Computed values

Crystal  Space group  System  Method  Remark  Result
Ni3Si  Pm-3m  Ni on Si's site paired with one Si vacancy  GGA-PBEsol  the same calculation in r2SCAN missed its lab check on diffusion in compounds; uses lower magnetic states in which it wasn't relaxed  diffusion barrier 1.90 eV; activation enthalpy of diffusion, ΔHf + ΔHm, at stoichiometry and 300 °C 5.37 eV; migration barrier relative to the lowest metastable state along the path 1.81 eV
CoSi2  Fm-3m  Ag migration by the vacancy mechanism, on Si's site, paired with a vacancy of Si  RPBE on r2SCAN geometries  not checked against measurements; a structure wasn't relaxed in its final electronic state; an upper bound; activation energies built on it missed their lab check  migration barrier in all three dimensions 1.49 eV; highest saddle-point energy for solute jumps, relative to the most stable solute–vacancy pair 1.10 eV
theta-TaN  P-6m2  C migration by the interstitial mechanism, path: the lowest for long-range travel  GGA-PBEsol  a doubtful electronic state; not checked against measurements  diffusion barrier 2.71 eV
W2C  No. 162  Si diffusing interstitially  optB86b-vdW on r2SCAN geometries  not checked against measurements  in-plane migration barrier, (001) plane 1.23 eV; migration barrier in all three dimensions 2.21 eV; E_sol of Si at the highest saddle point (μ_Si = E_bulk) 5.11 eV
hexagonal La2O3  P-3m1  Na migration by the interstitial mechanism, path: the lowest for long-range travel within one plane, charge +1  HSE06 hybrid DFT  not checked against measurements  diffusion barrier 1.53 eV; migration volume (positive if pressure raises the barrier) 16.2 Å³; dE_m/dε for in-plane biaxial strain, (001) plane (ε > 0 in tension) 96 meV/%; lower limit over orientations of the slope of hopping barrier versus tensile strain, uniaxial loading along [100] -17 meV/%; upper limit over orientations of the slope of hopping barrier versus tensile strain, uniaxial loading along [100] 33 meV/%
Ir  No. 225  Ir divacancy  GGA-PBEsol  the same calculation in r2SCAN missed its lab check on diffusion in compounds, but not in pure metals  diffusion barrier 1.66 eV; sum of the defect formation and migration energies 5.43 eV; migration barrier relative to the lowest metastable state along the path 1.38 eV
Nb  -  diffusion of the Mn(Nb)-V(Nb) complex, path: the lowest for long-range travel  RPBE  an unconfirmed saddle  diffusion barrier 1.06 eV
diffusion of the Co self-interstitial along the coincidence interface of B20 CoSi(001) with two sheets of graphene  -  4:15 coincidence cell, 15° rotation, graphene strained 0.8% and -3%  RPBE+D4  the same calculation in r2SCAN missed its lab check; an idealized interface; its dispersion energy is unsure; not relaxed in its magnetic state; a lower path may exist; the interface was relaxed in a higher electronic state  activation energy for migration along [010] 0.60 eV; migration barrier along the easiest direction, referenced to bulk -0.72 eV; migration barrier in the easiest direction minus the bulk's, plus the segregation energy -5.08 eV
Si2N2O  No. 36  Mg diffusing interstitially, path: the lowest for long-range travel along one line, charge +2  GGA-PBEsol  not checked against measurements  diffusion barrier 0.62 eV; migration volume (positive if pressure raises the barrier) 10.6 Å³; dE_m/dε for in-plane biaxial strain, (001) plane (ε > 0 in tension) -120 meV/%; strain derivative of the migration barrier for uniaxial stress along [100] (tensile strain positive) 25 meV/%
TiB2  No. 191  Al diffusion via vacancies, Ti-site substitutional–vacancy pair, vacancy also on the Ti site  r2SCAN meta-GGA  not checked against measurements; activation energies built on it missed their lab check  in-plane migration barrier, (001) plane 5.63 eV; upper bound on the barrier to 3D long-range migration, Em 8.82 eV; highest saddle-point energy for solute jumps, relative to the most stable solute–vacancy pair 1.88 eV
Ti2CN  I41/amd  Ru migration by the interstitial mechanism, an ordered alloy  r2SCAN meta-GGA  not checked against measurements  Em along [100] 0.79 eV; migration barrier in all three dimensions 0.98 eV; E_sol of Ru at the highest saddle point (μ_Ru = E_bulk) 9.68 eV
W  Im-3m  Sn migration by the vacancy mechanism, path: the lowest for long-range travel, on W's site, paired with a vacancy of W  r2SCAN meta-GGA  -  diffusion barrier 2.41 eV